Simulation summary

* rock-salt RbH: r2SCAN+D4 formation energy per atom -0.29 eV atom⁻¹; vs measured: formation enthalpy -12 kcal/mol (rock-salt, 298 K)